Formula; Space group; Method; Remark; Mixing enthalpy with respect to Cm Zr2TaSe5Te and Cm Zr2TaS5Te [meV atom⁻¹]
TaZr2SeS4Te; Cm; rev-vdW-DF2; doubtful: it includes the strain energy of another functional's geometry; -3.914